With r2SCAN, we obtain for interstitial Pd in CaF2 [Fm-3m] (remark: this charge state isn't settled) a QTAIM charge of the Pd atom with the defect in the +3 charge state of 1.52 e. Calculations on oxygen on the nitrogen site near the interface of Si₃N₄ on polar-face GaN (1.4 Å into the GaN from interface 1, the Ga face, (0001), of GaN against Si3N4) with HISS (remark: one site in one model; shallow levels aren't counted) yield a lowest-energy charge state over the entire GaN bandgap of 1 e. With RPBE//rev-vdW-DF2, we obtain for dissociation of cyclic CH(SiI₂)CHCHCHCH* into (Cp)* + SiI₂* on Si/Ti-terminated Ti₅Si₃(0001) (remark: not checked against measurements; the surface itself rearranges; the program warned about an electronic state) a ΔEr (each adsorbed species calculated separately) of -1.42 eV. Calculations on an additional niobium atom in the amorphous Si₃N₄ matrix (charge +4, Fermi level at mid-gap, mean over cells' lowest sites) with PBEsol on r2SCAN geometries (remark: not checked against measurements; a learned potential made the glass; the guest binds to a flaw of the glass in some cells; this method may prefer other sites) yield an E_sol (ref. bulk Nb) of 4.65 eV and a solution energy relative to an isolated Nb atom of -3.06 eV. With r2SCAN+rVV10 + transition-state theory with a kT/h prefactor, we obtain for an O vacancy near the interface of amorphous Al2O3 on SnO(001) (2.7 Å into the amorphous Al2O3 from interface 1, total charge +1, reaction: H in the O vacancy → the vacancy + H on a nearby anion) (remark: one path at one site in one model; not checked against measurements) a decadic logarithm of the forward rate constant in 1/s, corrected for zero-point energy, at 125 °C of -15.1 and a decadic logarithm of the forward rate constant in 1/s, corrected for zero-point energy, at 400 °C of -3.4. Calculations on a B-on-N antisite (B_N) in cubic BN (net spin 0 μB at charge +4 and 1 μB at charge +3) with r2SCAN (remark: one charge is never the lowest (negative U); an unsure charge correction; such barriers missed their lab check, and real ones can be far lower) yield a Marcus barrier for conduction-band electron capture by the +4 charge state of 1.73 eV, a classical hole capture barrier at charge +3 from the configuration coordinate diagram of 0.46 eV and a Marcus hole-capture barrier, q = +3 of 0.37 eV. With DD-PBE0 on HSE06 geometries, we obtain for Sn on Si's site next to interstitial Co in diamond cubic Si [Fd-3m] (charge +1, spin 1, about C2v symmetry, nucleus: Si with 4 Si at 2.35 to 2.39 Å and 1 Co at 2.76 Å, 2.76 Å from the atom with the most spin, mean of 4 alike) (remark: the isotropic part lacks core polarization) a Fermi-contact hyperfine coupling a for silicon-29 of -8.05 MHz and a silicon-29 dipolar hyperfine coupling constant (A∥ − A_iso)/2 of -1.35 MHz. With HSE06 ΔSCF on r2SCAN geometries, we obtain for an In atom (with a share of the trapped electrons; neighbours O at 2.12, 2.25, 2.27 and 2.29 Å; nearest metal Ga at 2.75 Å; 1.97 Å from the defect) at an O vacancy holding one H (charge -1; as H on metal; the missing O was bonded to 2 In and 1 Ga; nearest metals Ga at 1.5 Å, In at 2.0 Å, In at 2.6 Å, In at 3.2 Å and Ga at 3.2 Å) in a-InGaO (In:Ga = 2:1) (remark: not checked against measurements; a learned potential made the glass; it may ionize in a larger cell; metals trap two of the electrons, and in HSE06 such forms are almost never as stable as charge +1; without the cell's charged background, about 0.2 eV higher per unit of positive charge) an EB(In 3d) − ⟨EB(In 3d, defect-free film)⟩ of -0.53 eV. Calculations on Al on Ga's site next to Cd on Ga's site in wurtzite GaN [P63mc] (charge 0, spin 1/2, about Cs symmetry, nucleus: N with 3 Ga at 1.90 to 1.92 Å and 1 Cd at 2.14 Å, 3.55 Å from the atom with the most spin, mean of 2 alike) with r2SCAN on HSE06 geometries (remark: in a test radical the isotropic part was over 25% off the all-electron value) yield an isotropic part of the nitrogen-14 hyperfine tensor of 3.13 MHz and a nitrogen-14 anisotropic hyperfine parameter (A∥ − a)/2 of 3.00 MHz. Calculations on the breakup of surface-bound HCOOH into adsorbed HCO and OH fragments on the (110) face of molybdenum already carrying 4.5 N(CH₃)₂ per square nanometer (1.12 nm² cell) with rev-vdW-DF2 (remark: the layer rearranges into a higher form than its reference, and a lower one may exist) yield a stretched C-O bond length in the TS geometry (bond breaking) of 1.64 Å, a ν_imag of the transition state (magnitude, slab frozen) of 224 1/cm, a total net Bader charge of the adsorbed species in the TS geometry of -1.17 e and a zero-point energy correction to the forward activation energy of -0.05 eV. Calculations on O-deficient, Ga-doped monoclinic Hf₀.₂₅Zr₀.₇₅O₂ (P21/c), 12.5% of cation sites holding Ga and 3.12% of O sites empty for charge neutrality (stress-free, one quasi-random Zr21Hf7Ga4O62 cell) with PBEsol (remark: not checked against measurements) yield a min(apc, bpc, cpc) of 5.105 Å, a middle pseudocubic lattice parameter of 5.156 Å and a longest cell edge in the pseudocubic setting of 5.291 Å. With r2SCAN, we obtain for the Ru_Cu-O_i pair in Al2 Cu1 [I4/mcm, no. 140] (θ phase structure, 96-site supercell) (remark: not checked against measurements) a binding energy (most stable structure identified, positive for attraction and negative for repulsion) of 0.124 eV. With r2SCAN ΔSCF on r2SCAN+rVV10 geometries, we obtain for a surface Ti atom (bonded to 4 O, and to O of the adsorbate; 1.5 Å below the adsorbate-free surface's top heavy atom) beside the adsorbed product of the step OH* + EtOH → OEt* + H2O on hydroxylated anatase TiO2(001), with 4.7 terminal OH per nm² (coverage 0.78 per nm²) (remark: the real surface's full reconstruction is left out; its calibration, in a metal, may not carry over; the product may have lower forms; less sure for a transition metal in a compound) an EB(Ti 2p3/2) (adsorbate-free surface E_vac = 0, calibrated to one experimental line) of 463.18 eV. With HSE06 ΔSCF on r2SCAN geometries, we obtain for F on O's site next to a vacancy of O in cubic Sc2O3 [Ia-3] (charge -1, atom: F with 4 Sc at 2.14 to 2.55 Å and 4 O at 2.67 to 2.76 Å, part of the defect) (remark: such values missed their lab check, which had only other elements) a F 1s BE shift referenced to the fluorine-on-oxygen defect with charge +1 of -0.89 eV. Calculations on the vapor-phase conversion of NiCl₂ into Ni(NH₂)₂Cl₂ via N₂H₄ oxidative addition with r2SCAN-D4//ωB97X-D3(BJ) (remark: the same calculation in ωB97M-V missed its lab check on activation energies; spin-contaminated) yield an enthalpy of the transition state at 298 K relative to the separated reactants for step 2 of 2 on the triplet pathway of 39.8 kJ mol⁻¹. With r2SCAN+rVV10 with HSE06 band edges, we obtain for substitutional Sn on the Te site (Sn_Te) in Bi3 Sb1 Te6 [R3̄m, no. 166] (an ordered alloy, on the 6c site with 3 Bi neighbours at a mean 3.07 Å) (remark: spin-orbit coupling matters here, and is left out; this method missed its lab check) a trap level Et − Ev (0/2-) of 0.26 eV and a trap depth Ec − Et (0/2-) of 0.44 eV.